We ran RPBE//r2SCAN+rVV10 on the reaction SiH3(NiPr2) → SiH3* + NiPr2* (dissociative adsorption) on bare TiN(100) (1.16 nm² cell) (remark: not checked against measurements) and found that its reaction energy (from the separated reactants to the product, at the best site found) is 0.62 eV. We ran DD-PBE0 on HSE06 geometries on the complex formed by a Li interstitial defect and C substituting for O in alpha-quartz silica (charge 0, spin 1/2, about C1 symmetry, nucleus: O with 2 Si at 1.61 to 1.62 Å, 2.81 Å from the atom with the most spin) and found that its isotropic ¹⁷O hyperfine coupling a is -10.3 MHz, its axial ¹⁷O hyperfine coupling b (A∥ = a + 2b) is -3.43 MHz, its quadrupole coupling eQVzz/h of ¹⁷O is -5.33 MHz and its net spin on the atom (in its Voronoi cell) is 0.020 electrons. We ran HISS on an O vacancy near the interface of amorphous ZrO2 on amorphous Al2O3 (5.2 Å into the amorphous Al2O3 from interface 1) (remark: one site in one model; a metastable level in HSE06; the same calculation in HSE06 missed its lab check) and found that its transition level above valence band of amorphous ZrO2 (+1/0) is 2.97 eV. We ran PBEsol on the Ca₃Ti₂O₇ member of the Ruddlesden-Popper homologous series ((001) film at 0% biaxial strain, space group Cmc2₁, the ideal Ruddlesden-Popper cell's axes a ≤ b) (remark: the same calculation in r2SCAN+rVV10 missed its lab check; the cell is polar, so this may be a frozen ferroelectric's response; r2SCAN+rVV10 missed a lab check of how strain shifts anatase's soft mode) and found that its soft-mode share of the ionic permittivity along a is 0.60 and its soft-mode share of the ionic permittivity along b is 0.60.